Calculated properties

Q: What does r²SCAN give for SnLa2O5 (1 0 0) in Pbam, no. 55 (9.8 Å thick)?
A: The ionization energy is 5.96 eV.

Q: What does r²SCAN+rVV10 give for a sheet of CrSeI in Pmmn (3 layers)?
A: The ionization energy is 5.74 eV.

Task: estimate the sX-LDA result for CsBr2 (1 1 0) in I4/mmm, no. 139 (13.8 Å thick).
Answer: ionization energy 6.40 eV

Q: What does rSCAN give for antifluorite magnesium silicide (3 1 1) (11.4 Å thick)?
A: The ionization energy is 3.78 eV.

Task: estimate the LDA result for the (010) surface of CaO2 in C2/c (3.5 Å film).
Answer: ionization energy 5.42 eV

Q: What does HISS give for TlSbTeO6 (11-20) in P312, no. 149 (7.9 Å thick)?
A: The ionization energy is 8.35 eV.

Q: What does HSE12s give for Cs2TeO2F4 (0 1 0) in C2/m, no. 12 (12.5 Å thick)?
A: The ionization energy is 7.62 eV.

Q: What does r²SCAN give for YHOSe (0 1 0) in P21/m, no. 11 (17.8 Å thick)?
A: The ionization energy is 4.97 eV.

Task: estimate the PBEsol result for BiGaO4 (0 1 0) in Cmmm, no. 65 (10.1 Å thick).
Answer: ionization energy 7.60 eV

Q: What does HSE06 give for a (010) film of Cs2HOCl (about 9 Å thick (on the ordered crystal's own axes), with K for the outermost Cs)?
A: The ionization energy is 5.88 eV.

Q: What does r²SCAN+rVV10 give for InMgBr3 (0 1 0) in Pnma, no. 62 (7.8 Å thick)?
A: The ionization energy is 6.51 eV.

Q: What does HSE06 give for the (110) surface of PtNiSb4 in P2/m (6.3 Å film)?
A: The ionization energy is 4.75 eV.

Q: What does LDA give for a sheet of In2Ga2SSe3 in Pm (2 layers) (remark: doubtful)?
A: The ionization energy is 5.98 eV.

Task: estimate the rev-vdW-DF2 result for a sheet of Sn5CdO6 in Pm, no. 6 (number of layers: 1) (remark: doubtful).
Answer: ionization energy 4.98 eV

Q: What does LDA give for aluminum niobate (0 0 1) in P2/c, no. 13 (4.9 Å thick)?
A: The ionization energy is 7.11 eV.

Task: estimate the r²SCAN result for GaB2P2Sb (11-20) in P3m1, no. 156 (9.0 Å thick).
Answer: ionization energy 4.99 eV

Task: estimate the r²SCAN result for the (11-20) surface of ilmenite-type ZnSnO3 in R-3 (10.6 Å film) (remark: doubtful: the cell isn't fully relaxed).
Answer: ionization energy 7.25 eV

Task: estimate the WC result for ordered Mg0.5Zn0.5Se (0 1 0) in Pmc21, no. 26 (14.2 Å thick).
Answer: ionization energy 5.88 eV

Q: What does PBEsol give for the (110) surface of beta-TaNO in P21/c (10.5 Å film)?
A: The ionization energy is 5.38 eV.

Task: estimate the PBEsol result for ordered SrSe0.8Te0.2 (0 0 1) in I4/m, no. 87 (9.4 Å thick).
Answer: ionization energy 4.51 eV

Q: What does HSE06 give for PbCuAsO4 (0 1 0) in P-1, no. 2 (11.4 Å thick)?
A: The ionization energy is 6.39 eV.

Task: estimate the PBEsol result for lithium hexafluoroplumbate (11-20) in P-31m, no. 162 (7.6 Å thick).
Answer: ionization energy 7.83 eV

Q: What does r²SCAN give for ordered InSe0.5S0.5 (1 1 0) in Pmn21, no. 31 (11.4 Å thick)?
A: The ionization energy is 5.77 eV.

Task: estimate the PBEsol result for strontium carbonate (0 1 0) in P21/m, no. 11 (10.1 Å thick).
Answer: ionization energy 6.10 eV